Formula	Space group	Case	Functional	Remark	Result
cubic GaPdRhZn	F-43m, cubic	-	hybrid DFT (HSE06)	-	DOS near E_F (about ±0.2 eV) 0.338 states/eV per atom; ⟨v_F⟩ 6.458 10⁵ m/s
orthorhombic Ag2HgS2Se2Sn	Fmm2, orthorhombic	biaxial ε_∥ = +1.2%, (001) plane	rVV10	-	mean atomic volume 27.7 A^3/atom
tetragonal SiSnZn5	P4/mmm, tetragonal	-	hybrid DFT (HSE06)	-	computed band gap E_g 0.00 eV
orthorhombic Ag2Au3Ni3	Fmm2, orthorhombic	-	EAM (force field)	-	Hill shear modulus 33.90 GPa; Hill-averaged Young's modulus 94.30 GPa; maximum zone-centre phonon frequency ω_max of the modelled cell 212.8 cm-1; energy relative to the composition-weighted average of Au3Ag and Ni3Ag in their Pmm2 forms -37.77 meV/atom; Poisson's ratio (Voigt–Reuss–Hill average) 0.391; polycrystalline longitudinal sound velocity 3.730 km/s
wolframite-type nickel tungstate	-	biaxial ε_∥ = +1.5%, (100) plane	vdW-DF2	not the ground state	net magnetic moment μ 0.33 μB per atom
cubic CuLiPt2	Fm-3m, cubic	constrained to the Pt2CuZn lattice	HSEsol	-	computed band gap E_g 0.00 eV
tetragonal As2Ba2OPb2	I4/mmm, tetragonal	constrained to the Ba2Ca2As2O lattice	hybrid DFT (HSE06)	-	minimum optical phonon frequency ω_min at the Γ point (imaginary modes negative) -69.83 cm-1
rhombohedral AuC4Cs3N4	R3c, rhombohedral	-	DFT (r2SCAN)	-	computed min. direct gap 4.473 eV
tetragonal vanadium phosphide	I41md, tetragonal	-	DFT (r2SCAN)	without LO-TO splitting	top zone-centre optical mode 408 cm-1
orthorhombic Mg2O7SrZr2	Imm2, orthorhombic	-	PBEsol+U	-	hole effective mass (harmonic mean over directions) 1.611 mₑ
IrNi2MgB	P4/mmm	-	HSEsol	-	computed band gap E_g 0.00 eV
Th2As2Se	P-3m1	-	DFT (r2SCAN)	doubtful	average high-frequency dielectric constant 14.31; directionally averaged long-wavelength refractive index 3.783
trigonal Al2As2InP	P3m1, trigonal	-	DFT-PBEsol	-	Debye temperature Θ_D from the average sound velocity 341.3 K
YBiO4	P2/c	-	DFT (r2SCAN)	-	mean atomic volume 13.1 A^3/atom
orthorhombic NbPd2	Immm, orthorhombic	under 6 GPa pressure	DFT-PBEsol	-	computed band gap E_g 0.00 eV
CuAgIn2Se2Te2	P1	+1.5% shear strain between [010] and [100]	MACE-MPA-0 (machine-learned potential)	-	elastic strain energy 0.457 meV/atom; shear component of the stress tensor 0.325 GPa
monoclinic AlNbO4	C2/m	-	DFT-PBEsol	without LO-TO splitting	top zone-centre optical mode 928 cm-1
tetragonal Ag2AuBaPt	I4mm, tetragonal	-	r²SCAN+SOC	-	DOS near E_F (about ±0.2 eV) 0.338 states/eV per atom
monoclinic CsSe2V	C2/c, monoclinic	-	DFT (r2SCAN)	without LO-TO splitting	top zone-centre optical mode 352 cm-1
orthorhombic ordered Cs0.25K0.75Cl	Cmmm, orthorhombic	(010) in-plane biaxial strain of +4.5%, no out-of-plane cell relaxation	DFT-PBEsol	-	minimum optical phonon frequency ω_min at the Γ point (imaginary modes negative) 43.81 cm-1
monoclinic Ac2Lu2STe5	Cm, monoclinic	biaxial ε_∥ = -2.4%, (010) plane	BEEF-vdW	-	elastic strain energy 11.55 meV/atom; average in-plane stress (tensile positive) -2.308 GPa
triclinic ordered Si0.5Ge0.5O2	P1, triclinic	under 6 GPa pressure	DD-PBE0+SOC	-	computed band gap E_g 8.58 eV
InBiSb2O6	Pc	-	r²SCAN+D4	doubtful: it includes the strain energy of another functional's geometry	formation enthalpy -1.44 eV/atom
orthorhombic ITeY	Pmmn, orthorhombic	-	r²SCAN+D3(BJ)	without LO-TO splitting	top zone-centre optical mode 185 cm-1
monoclinic Cd2Se3Zn	Cc, monoclinic	-	vdW-DF2	-	formation enthalpy -0.66 eV/atom
rhombohedral Cs2N2S	R-3m, rhombohedral	-	hybrid DFT (HSE06)	-	formation enthalpy -0.60 eV/atom
AgCu6In	P-6m2	-	DFT (LDA)	-	formation enthalpy 0.06 eV/atom
tetragonal Au2PSe4	I-42m, tetragonal	-	hybrid DFT (HSE06)	-	computed band gap E_g 0.00 eV
orthorhombic O3Ti	Cmcm, orthorhombic	-	rev-vdW-DF2	doubtful: it includes the strain energy of another functional's geometry	formation enthalpy -2.34 eV/atom
rhombohedral GaHf2N	R-3m, rhombohedral	-	BEEF-vdW	-	mean atomic volume 15.6 A^3/atom
tetragonal LuNi2Si2	I4/mmm, tetragonal	-	DFT (LDA)	-	DOS near E_F (about ±0.2 eV) 0.597 states/eV per atom
orthorhombic Hf3Pt8Ta	Immm, orthorhombic	-	DFT-PBEsol	-	formation enthalpy -0.96 eV/atom